crystal  symmetry  case  theory  result
ZrCdGa2  P4/mmm, #123  -  HSE  lowest Γ-point phonon frequency excluding acoustic modes (imaginary reported as negative) 115.2 cm^-1
CaMgAl  P4/nmm, #129  at 2 GPa  GGA-PBEsol  lowest Γ-point phonon frequency excluding acoustic modes (imaginary reported as negative) 118.9 cm^-1
CaAuGa6  P4/mmm  -  GGA-PBEsol  lowest Γ-point phonon frequency excluding acoustic modes (imaginary reported as negative) 33.82 cm^-1; phonon-limited in-plane resistivity ρab at room temperature 18.67 uOhm cm; ρph(300 K) along c 47.78 uOhm cm; λe-ph 0.712; electronic MFP λe (T = 300 K) 6.499 nm
Ti2Ag  I4/mmm, #139  -0.5% uniaxial strain along [001]  HSE12s  lowest Γ-point phonon frequency excluding acoustic modes (imaginary reported as negative) 130.1 cm^-1